Within r²SCAN, hexagonal intermetallic SrAuAl [No. 194] is found to have an abs. cross section per particle volume (small sphere in water, 400–700 nm) of 44 μm²/μm³ and an abs. cross section per particle volume (small sphere in water, 700–1350 nm) of 9.8 μm²/μm³.

Within r²SCAN, perovskite EuTiO3 [No. 221] is found to have a perceptual lightness L* of 40, a CIELAB a* (+ red, − green) of 3, a b* (CIELAB color) of -11 and a C* of 11.

orthorhombic intermetallic Ca8AlSn2 [No. 71] was studied in r²SCAN, where its formation energy per atom equals -0.39 eV per atom.

Within r²SCAN, triclinic intermetallic TiV5 [No. 2] (remark: metallic, and in good metals electrons carry most of the heat) is found to have a B/G ratio of 2.54, a longitudinal acoustic velocity of 6.03 km s⁻¹, a shear wave velocity of 3.06 km s⁻¹, an average acoustic velocity of 3.43 km s⁻¹, a Debye temperature θ_D of 424 K and a κ_min of 1.2 W/m-K.

Within HSE, monoclinic actinium chromium ruthenium oxide AcCrRuO6 [No. 5] is found to have a theoretical VBM–CBM gap of 2.10 eV.

Within r²SCAN+rVV10, CaSb3 [C2/m] is found to have an unscreened Drude plasma frequency ħω_p of 2.50 eV, a smallest principal value of unscreened ħω_p of 1.43 eV, a lowest plasmon energy ħω_pl of 14.32 eV, a solar absorptance of an opaque sample of 49 %, a luminous transmittance T_lum for a 10 nm thin film of 15 % and an energy width ΔE of the hyperbolic window of 0.04 eV.

Within r²SCAN, tetragonal calcium lanthanum copper oxide CaLa2Cu2O7 [No. 139] (remark: With all its spins parallel, the crystal lies 59 meV per spin above this order in r2SCAN, which is far less than in the model. So its spins don't follow the model, and none of these values can be relied on) is found to have a mean Cu spin magnetic moment including the spin polarization it induces of 0.85 μB.

Sr4YTe5 [I4/m] was studied in r²SCAN+rVV10, where its ρ × λ (worst axis) equals 49.5 ×10⁻¹⁶ Ω m².